BF5Ni in C2/c, No. 15 was studied in DFT (r2SCAN), where its maximum on-site magnetic moment equals 1.71 Bohr magnetons, its saturation magnetic polarisation J_s equals 0.00 T and its lowest energy among non-FM spin configurations, referenced to FM equals -15 meV per magnetic atom. chalcopyrite As2MgSn(001) was studied in DFT (r2SCAN), where its γ_surf equals 0.75 J m-2.